Calculated properties

When an O vacancy (charge +1; the missing O was bonded to 3 In and 1 Ga; nearest metals In at 1.9 Å, In at 2.1 Å, Ga at 2.2 Å, In at 2.7 Å and Ga at 3.3 Å) in non-crystalline In-Ga oxide of metal composition In:Ga = 2:1 is calculated with DFT (r2SCAN) (remark: not checked against measurements; a learned potential made the glass; this form is never the stable one in HSE06), the rms width of the whole ESR spectrum from In, Ga and H hyperfine coupling is 369.0 mT, the standard deviation σ of the entire In, Ga and H hyperfine pattern in ESR after removing the nucleus with the largest contribution is 86.8 mT and the participation ratio (PR) of the spin density as a fraction of a roughly 180-atom cell is 0.046.
We ran RPBE on Ir on Al's site paired with one Al vacancy in Al3Ir in P63/mmc (remark: not checked against measurements; a lower form of the defect may exist; the crystal distorts easily, so it may depend on the cell; may not be converged with the cell's size) and found that its E_bind (isolated defects minus complex) for Al vacancy and Ir on Al's site is -0.39 eV.
When an iridium interstitial defect (Ir_i) in sapphire (Al2O3) (net spin 1 μB at charge 0 and 0 μB at charge -1, in a metastable form at charge 0) is calculated with DD-r2SCAN (remark: one charge is never the lowest (negative U); such values missed their lab check), the PL band width W(0 K) for electron capture by the 0 state is 0.54 eV and the free-to-bound emission linewidth at 0 K (hole capture in charge state -1) is 0.58 eV.
We ran r2SCAN+rVV10//rev-vdW-DF2 on SiH3SiH2(ads) on hex. MoSi2(10-11) (Si-term.) (remark: the same calculation in rev-vdW-DF2 missed its lab check; a bond is so stretched that an adsorbate may be little more than its pieces; some starts fell apart, so it may be short-lived) and found that its formation energy with SiH4(g) and H2(g) as reference states is -1.12 eV.
When the transition state of the gas-phase reaction Hf(MeCp)2(CH3)2 + cyclo[OSiH2OSiH2OSiH2] → Hf(OSiH2OSiH2OSiH2CH3)(MeCp)2(CH3) (singlet path; second reactant: a molecular model of a siloxane ring of three Si; surface modeled: silica) is calculated with ωB97X-D3(BJ), the length of the Hf-C bond being cleaved is 2.51 Å, the order of the breaking hafnium-carbon bond from Mayer analysis is 0.64, the length of the Si-O bond being cleaved is 1.70 Å, the order of the breaking silicon-oxygen bond from Mayer analysis is 0.82, the incipient Hf–O bond distance is 2.30 Å and the MBO(Hf···O) for the bond being formed is 0.24.
We ran DFT (r2SCAN) on an O atom (bonded to 2 In and 2 Ga; 3.16 Å from the defect) at interstitial H (charge -1; as a hydroxyl; nearest metals Ga at 2.5 Å, In at 2.6 Å, Ga at 2.8 Å, In at 3.2 Å and In at 3.3 Å) in non-crystalline In-Ga oxide of metal composition In:Ga = 1:1 (remark: not checked against measurements; a learned potential made the glass; metals trap two of the electrons, and in HSE06 such forms are almost never as stable as charge +1; without the cell's charged background, about 0.2 eV higher per unit of positive charge; with the core hole its sign may differ) and found that its initial-state O 1s binding energy relative to the average for oxygen in the defect-free film is 0.97 eV and its O 1s binding energy shift in the initial-state approximation, relative to the same atom without the defect is 0.00 eV.
We ran transition-state theory on rev-vdW-DF2//r2SCAN+rVV10 on the reaction C7H5O* + H2O → benzaldehyde + OH* at a full inhibitor layer of benzaldehyde (bound by benzaldehyde → C7H5O* + ½ H2; 2.0 per nm²) on bare W(110) surface (1.48 nm² cell, gas at 10 Pa) (remark: r2SCAN+rVV10 missed its lab check on layers' densities and losses) and found that its log10 k_r (reverse reaction, k_r in s⁻¹) at 250 °C is 1.7, its Arrhenius activation energy for product desorption into the gas phase at 250 °C is 4.37 eV, its common logarithm of k_des in s⁻¹ for the volatile product at 250 °C is -21.3 and its log10 of the reaction probability per surface collision at 250 °C is -26.7.
When the transition state of the gas-phase reaction Si(CH3)3(N(CH3)2) + Si(OH)(NH2)3 → Si(CH3)3(OSi(NH2)3) + HN(CH3)2 (singlet path; second reactant: a molecular model of a silanol on nitride; surface modeled: silicon nitride) is calculated with ωB97X-D3(BJ), the imaginary frequency magnitude is 165 cm⁻¹ and the Hirshfeld charge of the first reactant fragment is 0.30 e.